{"compound": "scheelite-type AgReO4", "system": "neutral missing Ag atom, 48-atom cell, μi = μi(pure element)", "method": "SevenNet-0 (machine-learned potential)", "ΔEf [eV]": 0.40}
{"compound": "KI", "system": "(001) film, about 11 Å thick, with Rb for the outermost K", "method": "optB88-vdW", "IP [eV]": 5.30}